Calculated properties

At the PBEsol level, Ta<sub>2</sub>GaAg<sub>5</sub> (space group P-4m2) (remark: doubtful: it includes the strain energy of another functional's geometry) shows a mixing energy relative to TaGa<sub>3</sub> and TaAg<sub>3</sub> in the I4/mmm structure of 21.36 meV/atom.